Simulation summary

* (110) Bi4O7 surface (P-1): r²SCAN specific surface energy 0.46 J/m2
* AgS2 (Pa-3), (100) surface: r²SCAN (remark: on (100), next to S, at a higher saddle than the lowest, with the bond at 1.49 Å) r2SCAN transition-state energy for O2 dissociation 1.17 eV
* ordered Sn0.875Ge0.125O2 (Immm): r²SCAN modulus of rigidity (G) 101 GPa, Young's modulus (Y) 261 GPa
* FeAs2O4 (P42/mbc), interstitial O: r2SCAN+U O binding energy (one added atom) 1.07 eV, volume change on inserting one O atom 2.7 Å3, change in total magnetization of the cell upon insertion of one O atom 0.00 μ_B, magnitude of the volume change on inserting one O atom 2.7 Å3
* RaIn2Te4 (Cccm): r2SCAN+rVV10 theoretical density 5.78 g/cm3, E_hull (compound itself excluded from the hull) 20 meV per atom, cohesive energy E_c 3.34 eV atom⁻¹
* Mg3In28CrN32 (P3m1), (11-20) surface, no spin: r²SCAN specific surface energy 1.61 J/m2
* BaAu2O2 (I4_1/amd): r²SCAN magnetic moment 0.00 Bohr magnetons per atom
* (01-12) Cs6SnO surface (R3m): r2SCAN+rVV10 specific surface energy 0.18 J/m2
* (100) CoRuAlSi surface (Pmma), sites: 1: RPA, on RPBE's structures hydrogen adsorption energy in the random phase approximation -0.36 eV
* AuP5O13 (Cc), interstitial H (H_i): the study of a defect (r2SCAN+rVV10, against HSE06's band edges) formation energy of the defect with the Fermi level at mid-gap, under growth conditions that favour it 1.34 eV
* ZrNi3Zn9 (C2/m): r²SCAN ΔH_f -0.26 eV atom⁻¹
* Ag2BeSiTe4 (I-4): DD-r2SCANH with spin-orbit coupling DD-r²SCANH E_g(min. direct) − E_g(fundamental) 0.15 eV
* Lu2Ti2O5Se2 (I4/mmm): r²SCAN B_0 64 GPa
* KSrCaNF2 (R3m): r²SCAN theoretical density 3.18 g/cm3, E_hull (compound itself excluded from the hull) 35 meV per atom, cohesive energy E_c 4.27 eV atom⁻¹
* Li2NiO3 (C2/m): r2SCAN+U ΔH_f -1.60 eV atom⁻¹
* Te6S3O20 (Pm): r2SCAN+D4 calculated band gap 3.53 eV